Simulation summary

When an O atom (bonded to 3 In and 1 Zn; 3.59 Å from the defect) at an O vacancy (charge +2; the missing O was bonded to 3 In and 1 Zn; nearest metals In at 2.3 Å, In at 2.3 Å, Zn at 2.6 Å, In at 2.6 Å and In at 3.7 Å) in amorphous mixed oxide of indium, gallium and zinc in the atomic proportions 5:1:3 is calculated with r²SCAN (remark: not checked against measurements; a learned potential made the glass; without the cell's charged background, about 0.2 eV higher per unit of positive charge; with the core hole its sign may differ), the initial-state ΔBE(O 1s) vs. the O mean in the defect-free film is 0.08 eV and the initial-state O 1s core-level shift (CLS) from the same atom's binding energy in the pristine structure is 0.10 eV.
We ran r²SCAN on an O atom (bonded to 2 In and 2 Zn; 2.56 Å from the defect) at interstitial H (charge +1; as a hydroxyl; nearest metals In at 2.6 Å, In at 2.7 Å, In at 2.8 Å, Ga at 2.8 Å and Zn at 2.9 Å) in a-InGaZnO4 (cooling rate 270 K/ps) (remark: not checked against measurements; a learned potential made the glass; includes a lasting rearrangement of the glass; without the cell's charged background, about 0.2 eV higher per unit of positive charge; with the core hole its sign may differ) and found that its initial-state ΔBE(O 1s) vs. the O mean in the defect-free film is -0.23 eV and its initial-state O 1s core-level shift (CLS) from the same atom's binding energy in the pristine structure is -0.02 eV.
When an O atom (bonded to 2 Ga and 1 Zn; 3.44 Å from the defect) at an O vacancy holding two H (charge +2; as one H on metal and a hydroxyl; the missing O was bonded to 2 Ga and 1 Zn; nearest metals Ga at 1.4 Å, Zn at 1.9 Å, Ga at 2.3 Å, Zn at 3.6 Å and Zn at 3.6 Å) in amorphous Ga-Zn oxide (Ga:Zn = 1:5) is calculated with r²SCAN (remark: not checked against measurements; a learned potential made the glass; includes a lasting rearrangement of the glass; without the cell's charged background, about 0.2 eV higher per unit of positive charge; with the core hole its sign may differ), the initial-state ΔBE(O 1s) vs. the O mean in the defect-free film is 0.11 eV and the initial-state O 1s core-level shift (CLS) from the same atom's binding energy in the pristine structure is 0.09 eV.
When an O atom (bonded to 1 In, 1 Ga and 2 Zn; 3.65 Å from the defect) at interstitial H (charge -1; as a hydroxyl; nearest metals Zn at 2.4 Å, Zn at 2.4 Å, In at 2.6 Å, In at 2.7 Å and In at 2.9 Å) in amorphous In-Ga-Zn oxide (In:Ga:Zn = 3:1:2) is calculated with r²SCAN (remark: not checked against measurements; a learned potential made the glass; the structure isn't a minimum in HSE06; it may ionize in a larger cell; metals trap two of the electrons, and in HSE06 such forms are almost never as stable as charge +1; includes a lasting rearrangement of the glass; without the cell's charged background, about 0.2 eV higher per unit of positive charge; with the core hole its sign may differ), the initial-state ΔBE(O 1s) vs. the O mean in the defect-free film is -0.34 eV and the initial-state O 1s core-level shift (CLS) from the same atom's binding energy in the pristine structure is -0.18 eV.
We ran r²SCAN on an O atom (bonded to 1 In and 2 Ga; 3.89 Å from the defect) at an O vacancy holding one H (charge -1; as H on metal; the missing O was bonded to 1 In, 1 Ga and 1 Zn; nearest metals Zn at 1.8 Å, In at 2.3 Å, Ga at 2.8 Å, Zn at 3.2 Å and Ga at 3.5 Å) in amorphous In-Ga-Zn oxide (In:Ga:Zn = 1:3:2) (remark: not checked against measurements; a learned potential made the glass; metals trap two of the electrons, and in HSE06 such forms are almost never as stable as charge +1; includes a lasting rearrangement of the glass; without the cell's charged background, about 0.2 eV higher per unit of positive charge; with the core hole its sign may differ) and found that its initial-state ΔBE(O 1s) vs. the O mean in the defect-free film is -0.34 eV and its initial-state O 1s core-level shift (CLS) from the same atom's binding energy in the pristine structure is -0.15 eV.
When an O atom (neighbours Ga at 1.81 Å (which has 3 O), Zn at 1.99 Å (5 O), In at 2.12 Å (5 O); 2.75 Å from the defect) at an O vacancy holding two H (charge 0; as two H on metals; the missing O was bonded to 1 Ga and 2 Zn; nearest metals Zn at 1.8 Å, Zn at 1.9 Å, Ga at 2.4 Å, Zn at 3.3 Å and Ga at 3.3 Å) in amorphous mixed oxide of indium, gallium and zinc in the atomic proportions 1:1:4 is calculated with r²SCAN (remark: not checked against measurements; a learned potential made the glass; with the core hole its sign may differ), the initial-state ΔBE(O 1s) vs. the O mean in the defect-free film is -0.39 eV and the initial-state O 1s core-level shift (CLS) from the same atom's binding energy in the pristine structure is -0.87 eV.
We ran r²SCAN on an O atom (bonded to 3 In and 1 Ga; 3.36 Å from the defect) at an O vacancy (charge +2; the missing O was bonded to 2 In and 1 Ga; nearest metals In at 2.2 Å, In at 2.2 Å, Ga at 2.3 Å, Ga at 3.5 Å and Ga at 3.5 Å) in amorphous In-Ga mixed oxide with a molar In-to-Ga ratio of 1:1 (remark: not checked against measurements; a learned potential made the glass; without the cell's charged background, about 0.2 eV higher per unit of positive charge; with the core hole its sign may differ) and found that its initial-state ΔBE(O 1s) vs. the O mean in the defect-free film is 0.64 eV and its initial-state O 1s core-level shift (CLS) from the same atom's binding energy in the pristine structure is 0.04 eV.
When an O atom (bonded to 1 In, 1 Ga and 1 Zn; 2.43 Å from the defect) at interstitial H (charge -1; as H on metal; nearest metals Zn at 1.6 Å, Zn at 1.7 Å, Ga at 2.3 Å, Zn at 2.9 Å and Zn at 3.0 Å) in amorphous In-Ga-Zn oxide (In:Ga:Zn = 1:3:6) is calculated with r²SCAN (remark: not checked against measurements; a learned potential made the glass; usually not the lowest form at this charge; without the cell's charged background, about 0.2 eV higher per unit of positive charge; with the core hole its sign may differ), the initial-state ΔBE(O 1s) vs. the O mean in the defect-free film is -0.35 eV and the initial-state O 1s core-level shift (CLS) from the same atom's binding energy in the pristine structure is 0.10 eV.
When an O atom (neighbours Zn at 1.97 Å (which has 4 O), In at 2.13 Å (6 O), Zn at 2.13 Å (4 O), In at 2.15 Å (5 O); 2.89 Å from the defect) at an O vacancy (charge +2; the missing O was bonded to 2 Ga and 1 Zn; nearest metals Zn at 2.1 Å, Ga at 2.3 Å, Ga at 2.8 Å, Zn at 3.1 Å and In at 3.1 Å) in amorphous mixed oxide of indium, gallium and zinc in the atomic proportions 2:1:2 is calculated with r²SCAN (remark: not checked against measurements; a learned potential made the glass; without the cell's charged background, about 0.2 eV higher per unit of positive charge; with the core hole its sign may differ), the initial-state ΔBE(O 1s) vs. the O mean in the defect-free film is -0.34 eV and the initial-state O 1s core-level shift (CLS) from the same atom's binding energy in the pristine structure is -0.41 eV.
When an O atom (bonded to 2 Ga and 1 Zn; 3.26 Å from the defect) at interstitial H (charge +1; as a hydroxyl; nearest metals In at 2.4 Å, Ga at 2.5 Å, Ga at 2.6 Å, Ga at 2.8 Å and Ga at 3.0 Å) in amorphous mixed oxide of indium, gallium and zinc in the atomic proportions 1:4:1 is calculated with r²SCAN (remark: not checked against measurements; a learned potential made the glass; without the cell's charged background, about 0.2 eV higher per unit of positive charge; with the core hole its sign may differ), the initial-state ΔBE(O 1s) vs. the O mean in the defect-free film is 0.36 eV and the initial-state O 1s core-level shift (CLS) from the same atom's binding energy in the pristine structure is 0.16 eV.
We ran r²SCAN on an O atom (bonded to 3 In and 1 Zn; 2.80 Å from the defect) at an O vacancy (charge +2; the missing O was bonded to 3 In and 1 Zn; nearest metals In at 2.3 Å, In at 2.4 Å, In at 2.4 Å, Zn at 2.7 Å and Ga at 3.6 Å) in amorphous In-Ga-Zn oxide (In:Ga:Zn = 4:1:1) (remark: not checked against measurements; a learned potential made the glass; includes a lasting rearrangement of the glass; without the cell's charged background, about 0.2 eV higher per unit of positive charge; with the core hole its sign may differ) and found that its initial-state ΔBE(O 1s) vs. the O mean in the defect-free film is 0.37 eV and its initial-state O 1s core-level shift (CLS) from the same atom's binding energy in the pristine structure is 0.57 eV.
When an O atom (bonded to 2 In and 1 Zn; to 2 In and 2 Zn without the defect; 2.58 Å from the defect) at an O vacancy holding two H (charge 0; as two H on metals; the missing O was bonded to 2 In and 2 Zn; nearest metals Zn at 1.9 Å, Zn at 2.3 Å, In at 2.4 Å, In at 2.6 Å and Zn at 2.7 Å) in amorphous In-Zn mixed oxide with a molar In-to-Zn ratio of 1:3 is calculated with r²SCAN (remark: not checked against measurements; a learned potential made the glass; includes a lasting rearrangement of the glass; with the core hole its sign may differ), the initial-state ΔBE(O 1s) vs. the O mean in the defect-free film is -0.05 eV and the initial-state O 1s core-level shift (CLS) from the same atom's binding energy in the pristine structure is -0.14 eV.
We ran r²SCAN on an O atom (bonded to 3 Ga; 2.55 Å from the defect) at interstitial H (charge +1; as a hydroxyl; nearest metals Ga at 2.4 Å, Ga at 2.6 Å, Ga at 2.6 Å, Ga at 3.1 Å and Ga at 3.4 Å) in amorphous Ga2O3 (remark: not checked against measurements; a learned potential made the glass; includes a lasting rearrangement of the glass; without the cell's charged background, about 0.2 eV higher per unit of positive charge; with the core hole its sign may differ) and found that its initial-state ΔBE(O 1s) vs. the O mean in the defect-free film is 0.17 eV and its initial-state O 1s core-level shift (CLS) from the same atom's binding energy in the pristine structure is 0.15 eV.
When the model's only O atom bonded to two In, one Al and one Zn in the amorphous InGaZn4O7 in a stack of a-Al2O3/a-InGaZn4O7 stack is calculated with PBEsol on HSE06 geometries (remark: atoms' shifts narrowly missed their lab check; one small model of the interface), the oxygen 1s core-level binding-energy shift (initial state) from the average over the amorphous InGaZn4O7 interior is -0.31 eV.
When an O atom (bonded to 4 In; 2.96 Å from the defect) at interstitial H (charge -1; as H on metal; nearest metals In at 2.1 Å, In at 2.2 Å, In at 2.2 Å, In at 2.9 Å and Zn at 2.9 Å) in amorphous mixed oxide of indium, gallium and zinc in the atomic proportions 5:1:6 is calculated with r²SCAN (remark: not checked against measurements; a learned potential made the glass; usually not the lowest form at this charge; without the cell's charged background, about 0.2 eV higher per unit of positive charge; with the core hole its sign may differ), the initial-state ΔBE(O 1s) vs. the O mean in the defect-free film is -0.02 eV and the initial-state O 1s core-level shift (CLS) from the same atom's binding energy in the pristine structure is 0.01 eV.
When an O atom (bonded to 1 In, 1 Ga and 1 Zn; 3.92 Å from the defect) at an O vacancy (charge +2; the missing O was bonded to 2 Ga and 1 Zn; nearest metals Zn at 2.2 Å, Ga at 2.3 Å, Ga at 2.3 Å, Ga at 3.0 Å and Ga at 3.2 Å) in amorphous mixed oxide of indium, gallium and zinc in the atomic proportions 1:2:1 is calculated with r²SCAN (remark: not checked against measurements; a learned potential made the glass; without the cell's charged background, about 0.2 eV higher per unit of positive charge; with the core hole its sign may differ), the initial-state ΔBE(O 1s) vs. the O mean in the defect-free film is -0.12 eV and the initial-state O 1s core-level shift (CLS) from the same atom's binding energy in the pristine structure is 0.10 eV.
We ran r²SCAN on an O atom (bonded to 3 In and 1 Zn; 3.09 Å from the defect) at an O vacancy holding two H (charge 0; as two H on metals; the missing O was bonded to 3 In; nearest metals In at 2.0 Å, In at 2.2 Å, In at 2.5 Å, Zn at 2.6 Å and In at 3.6 Å) in amorphous mixed oxide of indium, gallium and zinc in the atomic proportions 3:1:1 (remark: not checked against measurements; a learned potential made the glass; with the core hole its sign may differ) and found that its initial-state ΔBE(O 1s) vs. the O mean in the defect-free film is -0.75 eV and its initial-state O 1s core-level shift (CLS) from the same atom's binding energy in the pristine structure is -0.01 eV.
When an O atom (bonded to 3 In and 1 Zn; to 4 In without the defect; 3.63 Å from the defect) at interstitial H (charge -1; as a hydroxyl; nearest metals Zn at 2.2 Å, In at 2.6 Å, Zn at 2.9 Å, In at 3.1 Å and In at 3.1 Å) in amorphous In-Zn mixed oxide with a molar In-to-Zn ratio of 2:1 is calculated with r²SCAN (remark: not checked against measurements; a learned potential made the glass; the structure isn't a minimum in HSE06; it may ionize in a larger cell; metals trap two of the electrons, and in HSE06 such forms are almost never as stable as charge +1; includes a lasting rearrangement of the glass; without the cell's charged background, about 0.2 eV higher per unit of positive charge; with the core hole its sign may differ), the initial-state ΔBE(O 1s) vs. the O mean in the defect-free film is 0.05 eV and the initial-state O 1s core-level shift (CLS) from the same atom's binding energy in the pristine structure is -0.14 eV.
We ran r²SCAN on an O atom (bonded to 2 Ga and 1 Zn; 3.84 Å from the defect) at interstitial H (charge +1; as a hydroxyl; nearest metals Ga at 2.4 Å, Ga at 2.5 Å, Ga at 2.5 Å, Zn at 2.6 Å and Zn at 2.7 Å) in amorphous Ga-Zn mixed oxide with a molar Ga-to-Zn ratio of 1:1 (remark: not checked against measurements; a learned potential made the glass; without the cell's charged background, about 0.2 eV higher per unit of positive charge; with the core hole its sign may differ) and found that its initial-state ΔBE(O 1s) vs. the O mean in the defect-free film is -0.08 eV and its initial-state O 1s core-level shift (CLS) from the same atom's binding energy in the pristine structure is 0.16 eV.
We ran r²SCAN on an O atom (bonded to 2 In and 2 Ga; 3.98 Å from the defect) at interstitial H (charge -1; as H on metal; nearest metals Ga at 1.8 Å, In at 1.9 Å, In at 2.7 Å, Ga at 2.9 Å and Ga at 3.4 Å) in amorphous In-Ga mixed oxide with a molar In-to-Ga ratio of 1:2 (remark: not checked against measurements; a learned potential made the glass; usually not the lowest form at this charge; without the cell's charged background, about 0.2 eV higher per unit of positive charge; with the core hole its sign may differ) and found that its initial-state ΔBE(O 1s) vs. the O mean in the defect-free film is -0.29 eV and its initial-state O 1s core-level shift (CLS) from the same atom's binding energy in the pristine structure is -0.10 eV.
We ran r²SCAN on an O atom (bonded to 3 In and 1 Ga; 2.72 Å from the defect) at interstitial H (charge -1; as H on metal; nearest metals Ga at 1.8 Å, In at 2.0 Å, Zn at 2.4 Å, In at 2.5 Å and Ga at 2.8 Å) in amorphous mixed oxide of indium, gallium and zinc in the atomic proportions 3:2:1 (remark: not checked against measurements; a learned potential made the glass; usually not the lowest form at this charge; includes a lasting rearrangement of the glass; without the cell's charged background, about 0.2 eV higher per unit of positive charge; with the core hole its sign may differ) and found that its initial-state ΔBE(O 1s) vs. the O mean in the defect-free film is 0.03 eV and its initial-state O 1s core-level shift (CLS) from the same atom's binding energy in the pristine structure is -0.28 eV.
When an O atom (bonded to 3 In and 1 Ga; 3.08 Å from the defect) at interstitial H (charge +1; as a hydroxyl; nearest metals Ga at 2.4 Å, In at 2.7 Å, Ga at 2.8 Å, Ga at 3.0 Å and In at 3.2 Å) in amorphous In-Ga mixed oxide with a molar In-to-Ga ratio of 2:1 is calculated with r²SCAN (remark: not checked against measurements; a learned potential made the glass; without the cell's charged background, about 0.2 eV higher per unit of positive charge; with the core hole its sign may differ), the initial-state ΔBE(O 1s) vs. the O mean in the defect-free film is 0.21 eV and the initial-state O 1s core-level shift (CLS) from the same atom's binding energy in the pristine structure is -0.05 eV.
When an O atom (bonded to 2 In and 1 Ga; 2.72 Å from the defect) at an O vacancy holding one H (charge -1; as H on metal; the missing O was bonded to 2 Ga and 1 Zn; nearest metals Ga at 1.7 Å, Ga at 1.9 Å, Zn at 2.4 Å, Ga at 2.6 Å and Ga at 3.7 Å) in amorphous mixed oxide of indium, gallium and zinc in the atomic proportions 2:1:1 is calculated with r²SCAN (remark: not checked against measurements; a learned potential made the glass; the structure isn't a minimum in HSE06; metals trap two of the electrons, and in HSE06 such forms are almost never as stable as charge +1; without the cell's charged background, about 0.2 eV higher per unit of positive charge; with the core hole its sign may differ), the initial-state ΔBE(O 1s) vs. the O mean in the defect-free film is -0.15 eV and the initial-state O 1s core-level shift (CLS) from the same atom's binding energy in the pristine structure is 0.05 eV.
We ran r²SCAN on an O atom (bonded to 2 In and 2 Zn; 3.46 Å from the defect) at an O vacancy (charge 0; the missing O was bonded to 4 Zn; nearest metals Zn at 1.7 Å, Zn at 1.9 Å, Zn at 2.1 Å, Zn at 2.8 Å and Zn at 2.9 Å) in amorphous In-Zn oxide (In:Zn = 1:5) (remark: not checked against measurements; a learned potential made the glass; it may ionize in a larger cell; with the core hole its sign may differ) and found that its initial-state ΔBE(O 1s) vs. the O mean in the defect-free film is -0.01 eV and its initial-state O 1s core-level shift (CLS) from the same atom's binding energy in the pristine structure is -0.11 eV.
When an O atom (bonded to 4 In; 3.62 Å from the defect) at interstitial H (charge -1; as a hydroxyl; nearest metals Zn at 2.0 Å, In at 2.4 Å, In at 2.7 Å, In at 2.7 Å and In at 3.0 Å) in amorphous In-Zn oxide (In:Zn = 1:1) is calculated with r²SCAN (remark: not checked against measurements; a learned potential made the glass; metals trap two of the electrons, and in HSE06 such forms are almost never as stable as charge +1; without the cell's charged background, about 0.2 eV higher per unit of positive charge; with the core hole its sign may differ), the initial-state ΔBE(O 1s) vs. the O mean in the defect-free film is 0.00 eV and the initial-state O 1s core-level shift (CLS) from the same atom's binding energy in the pristine structure is -0.58 eV.
When an O atom (bonded to 3 In; 2.83 Å from the defect) (the higher in shift of 2 such) at interstitial H (charge +1; as a hydroxyl; nearest metals In at 2.7 Å, In at 2.8 Å, In at 3.1 Å, In at 3.2 Å and In at 3.2 Å) in amorphous In2O3 (a-In2O3) is calculated with r²SCAN (remark: not checked against measurements; a learned potential made the glass; includes a lasting rearrangement of the glass; without the cell's charged background, about 0.2 eV higher per unit of positive charge; with the core hole its sign may differ), the initial-state ΔBE(O 1s) vs. the O mean in the defect-free film is -0.05 eV and the initial-state O 1s core-level shift (CLS) from the same atom's binding energy in the pristine structure is 0.09 eV.